Computed values

cubic BaVO$_3$ by PW91 -> N(E) within ~0.2 eV of E$_F$ 0.375 states/eV per atom, spin polarisation of the electronic states near the Fermi level 19.28 %, maximum local spin moment 0.330 μ_B